First-principles data

## epsilon-Cu3Sn (Pmmn)
PBE+rVV10L results
heat of formation: 0.0 eV/atom
measured: formation enthalpy = -32.8 kJ/mol, or -0.085 eV/atom (orthorhombic Cu3Ti type)

## Sn3Si7 (R3m)
LDA results
heat of formation: 0.1 eV/atom